Calculations on grain boundary diffusion of F along the Σ5 (210)[001] symmetric tilt grain boundary in fcc Ir with RPBE (remark: the same calculation in r2SCAN missed its lab check) yield an E_segr vs the solute in its ground-state site in bulk Ir (<0 = bound) of -1.34 eV.

With r2SCAN, we obtain for Mo diffusion along the coincidence interface of Ir(111) with O-terminated α-quartz SiO2(0001) (13:4 heterointerface supercell, azimuthal angle 13.9°, misfit strain of -0.4% and -0.4% accommodated in SiO2) (remark: this method missed its lab check; an idealized interface; metastable, as the host can rebuild around the defect) an E_segr vs the solute in its ground-state site in bulk Ir (<0 = bound) of -1.23 eV.

Calculations on Si diffusion along the Ir(111)/Ti-terminated TiN(111) coincidence interface (16:13 heterointerface supercell, azimuthal angle 13.9°, misfit strain of 0.8% and 0.8% accommodated in TiN) with PBEsol (remark: the same calculation in r2SCAN missed its lab check; an idealized interface; metastable, as the host can rebuild around the defect) yield an E_segr vs the solute in its ground-state site in bulk Ir (<0 = bound) of -0.08 eV.